Simulation summary

Calculations on Ag1 Pa1 Te4 Tl2 [P2/m] with r2SCAN+rVV10 yield a DOS effective mass m$_{d}$* of the conduction band of 6.2 mₑ, a CB effective density of states at 300 K of 3.9e+20 per cm³, an energy separation to the next conduction band of 0.08 eV, an effective mass (holes) of 0.52 mₑ, a m$_{h}$* (DOS) of 2.0 mₑ and an effective density of states at the valence band edge at 300 K of 6.9e+19 per cm³.
With r2SCAN, we obtain for Cs3 F9 Mg1 Zn2 [P$\bar{3}$m1] a DOS effective mass m$_{d}$* of the conduction band of 0.50 mₑ, a CB effective density of states at 300 K of 8.8e+18 per cm³, an energy separation to the next conduction band of 2.60 eV, an effective mass (holes) of 6.4 mₑ, a m$_{h}$* (DOS) of 18 mₑ and an effective density of states at the valence band edge at 300 K of 1.9e+21 per cm³.
Calculations on Yb(IO3)3 [P21/c] with r2SCAN yield a DOS effective mass m$_{d}$* of the conduction band of 26 mₑ, a CB effective density of states at 300 K of 3.4e+21 per cm³, an energy separation to the next conduction band of the same spin of 0.00 eV, an effective mass (holes) of 11 mₑ, an effective mass of holes within the layers of 14 mₑ and a m$_{h}$* (DOS) of 6.0 mₑ.
Calculations on As1 Ce1 Cl2 Cs2 S3 [Pnma] with r2SCAN+rVV10 yield a DOS effective mass m$_{d}$* of the conduction band of 11 mₑ, a CB effective density of states at 300 K of 8.9e+20 per cm³, an energy separation to the next conduction band of the same spin of 0.00 eV, a ΔE from CBM to opposite-spin CBM of 0.51 eV, a m$_{h}$* (DOS) of 13 mₑ and an effective density of states at the valence band edge at 300 K of 1.2e+21 per cm³.